Task: estimate the r²SCAN+rVV10 result for the band of the scissor of CH2 bonded to C and Si (one mode per cell) at the reacting site before the step O-H* + O-Si(nPr)Cl2* → (O)2Si(nPr)Cl* + HCl (earlier: Si(nPr)Cl3 binds at O-H and loses Cl as HCl) on a-SiO₂ surface at a coverage of 4.1 OH/nm² (lateral cell size 1.5 nm²) (remark: such values missed their lab check in r2SCAN+rVV10; one small patch, and a learned potential made the glass).
Answer: harmonic vibrational wavenumber ν̃ 1417 1/cm and harmonic freq. (deuterated, H → D) 1048 1/cm